* α-quartz SiO2(0001) with 9.7 geminal silanols per nm², band of the rock of CH3 bonded to Si (the 3rd highest in wavenumber of 3 such; one mode per cell) at the reacting site after the step O-H* + SiMe3(NMe2) → O-SiMe3* + HNMe2, cell area 1.4 nm²: r²SCAN+rVV10 (remark: not checked against measurements; the product may have lower forms) infrared intensity (per cell, field normal to the surface) 0.0 km/mol